First-principles data

BaPd₃In₂ (Cmcm)
functional: DFT-r2SCAN
real dielectric function ε1(633 nm): -7.0
imaginary part of the dielectric function at 633 nm: 14

HfCu5Zn7 (Imm2)
functional: DFT-r2SCAN
spectral width of the hyperbolic regime: 0.00 eV
mean imaginary part of the interband dielectric function from 800 to 2500 nm: 66

TaB₃ (C2/m)
functional: DFT-r2SCAN
calculated Eg^SOC: 0.00 eV

Ra₂La₄CuPtO₁₀ (Cmmm)
functional: r2SCAN shifted to the HSE06 gap
refractive index at 589 nm for light polarized along a: 2.16
b-axis refractive index at 589 nm: 2.15
refractive index nc at 589 nm: 2.19

Y2Rh4Ga3Ge (P-4m2)
functional: DFT-r2SCAN
volume-normalised absorption cross-section of a small spherical particle in water over 400–700 nm: 21 μm²/μm³
volume-normalised absorption cross-section of a small spherical particle in water over 700–1350 nm: 5.4 μm²/μm³

Na₃Ca₂OsO₆ (C2/m)
functional: DFT-r2SCAN
electron effective mass: 11.00 m_e

Y₅Sn₁₁ (Immm)
functional: DFT-r2SCAN
Y 4d PDOS at EF (states/eV/Y atom): 0.51
Sn 5s PDOS at EF (states/eV/Sn atom): 0.051
Sn 5p PDOS at EF (states/eV/Sn atom): 0.29

MgSb₆S₈I₄ (P-1)
functional: r2SCAN+rVV10
number of electrons in occupied 5s states per Sb atom: 1.9
centre of gravity of the occupied Sb 5s states with respect to the top of the valence band: -8.07 eV
number of electrons in occupied 5p states per Sb atom: 2.4
number of electrons in occupied 3p states per S atom: 4.6
centre of gravity of the occupied S 3p states with respect to the top of the valence band: -2.63 eV
number of electrons in occupied 5p states per I atom: 5.3

SrLaBr₅ (P2₁/m)
functional: r2SCAN+rVV10
cell volume per atom: 33.8 Å³ per atom

Y3MnCo8 (R3m)
functional: DFT-r2SCAN
average Bader charge of Y: 1.49 e
average Bader charge of Mn: 0.38 e
average Bader charge of Co: -0.61 e

Ni9InSn2 (P4/mmm)
functional: DFT-r2SCAN
G-modulus: 84.4 GPa
E-modulus: 219 GPa
Poisson's ratio ν: 0.30
ρ: 9.68 g/cm^3
bulk modulus: 181 GPa
universal anisotropy index A^U: 0.45

Nb₆InSi (Pm-3)
functional: DFT-r2SCAN
spectral reflectance R(λ) at 450 nm: 53 %
spectral reflectance R(λ) at 550 nm: 56 %
spectral reflectance R(λ) at 633 nm: 56 %
spectral reflectance R(λ) at 650 nm: 55 %

GaZrS (P4/nmm)
functional: DFT-r2SCAN
real dielectric function ε1(633 nm): 5.3
imaginary part of the dielectric function at 633 nm: 14

CsZn4As3 (P4/mmm)
functional: DFT-r2SCAN
energy offset between the first and second valence bands: 0.00 eV

ordered Cs₃AgBr₁.₅Cl₀.₅ (C2/m)
functional: r2SCAN+rVV10
closest Cs–Cl contact distance: 3.53 Å
closest Cs–Br contact distance: 3.56 Å
closest Cs–Ag contact distance: 3.67 Å

PbCd₂O₄ (Pbam)
functional: DFT-r2SCAN
number of electrons in occupied 6s states per Pb atom: 0.9
centre of gravity of the occupied Pb 6s states with respect to the top of the valence band: -6.78 eV
number of electrons in occupied 6p states per Pb atom: 0.9
centre of gravity of the occupied Pb 6p states with respect to the top of the valence band: -3.12 eV
number of electrons in occupied 4d states per Cd atom: 9.9
centre of gravity of the occupied Cd 4d states with respect to the top of the valence band: -6.43 eV

K2VF5 (Immm)
functional: r2SCAN+U
bulk/shear modulus ratio: 2.33
vl: 4.80 km/s
shear wave velocity: 2.51 km/s
average sound velocity: 2.81 km/s
T_Debye: 328 K
minimum lattice thermal conductivity κ_min: 0.84 W/mK

FePd₁₅Sn₄ (P4/mmm)
functional: DFT-r2SCAN
ΔHf: -0.42 eV/atom

Na₂CaF₄ (I4₁/amd)
functional: DFT-r2SCAN
n-type DOS effective mass: 0.57 m_e
300 K effective density of conduction-band states NC: 1.1e+19 per cm³
energy separation between the two lowest conduction bands: 2.30 eV
effective mass of holes: 4.6 m_e
density-of-states mass md* for holes: 10 m_e
Nv at 300 K: 8.2e+20 per cm³

Ag(BF4)2 (C2/m)
functional: r2SCAN+rVV10
Nv at 300 K: 1.7e+20 per cm³
ΔE to next VB (same spin): 0.35 eV
absolute energy difference between the majority- and minority-spin VBMs: 0.21 eV

Ba₃In₂Si₄ (C2/m)
functional: DFT-r2SCAN
calculated Eg: 0.00 eV

Ag₄GeTe₃ (Cc)
functional: r2SCAN+rVV10
closest Ge–Te contact distance: 2.66 Å
closest Ag–Ge contact distance: 2.69 Å
closest Ag–Te contact distance: 2.75 Å

AgSnAsTe3 (P21/m)
functional: r2SCAN+rVV10
rate of change of the band gap with pressure: -7.8 meV/GPa
calculated derivative of the band gap with respect to ln V: 0.22 eV
bulk modulus: 28.1 GPa

Cs₂Sr₂BiAs (P4mm)
functional: r2SCAN+rVV10
energy offset between the first and second valence bands: 0.00 eV

MnCoGa₂ (P4/mmm)
functional: DFT-r2SCAN
closest Co–Ga contact distance: 2.47 Å
closest Mn–Ga contact distance: 2.67 Å

Mn₅FeCo₄ (P4/mmm)
functional: DFT-r2SCAN
unscreened plasma energy of the conduction electrons: 3.29 eV
smallest principal value of unscreened ħω_p: 2.75 eV
first (lowest) plasmon energy: 15.53 eV
solar absorptivity of the opaque material: 42 %
light transmittance τv of a 10 nm layer: 24 %
spectral width of the hyperbolic regime: 0.00 eV

LaRu₂GaC (Cmcm)
functional: DFT-r2SCAN
bulk elastic modulus: 149 GPa

VNi₂Rh₆ (C2/m)
functional: DFT-r2SCAN
normalized volume derivative of the magnetic moment, (V/M)(dM/dV): 9.11
bulk modulus: 247 GPa

Y4SbP2 (Cmcm)
functional: r2SCAN+rVV10
bulk elastic modulus: 78 GPa

Ba₂AuGa₃Ge₄ (P-4m2)
functional: DFT-r2SCAN
average volume of barium atoms by Bader partitioning: 25.7 Å^3
average volume of gold atoms by Bader partitioning: 25.2 Å^3
average volume of gallium atoms by Bader partitioning: 19.3 Å^3
average volume of germanium atoms by Bader partitioning: 23.3 Å^3

Y₄ScSe₇ (Cm)
functional: r2SCAN+rVV10
cell volume per atom: 24.8 Å³ per atom

HfTiMnCo (P4mm)
functional: DFT-r2SCAN
number of electrons in occupied 3d states per Co atom: 7.8
centroid of the occupied Co 3d PDOS (EF = 0): -2.22 eV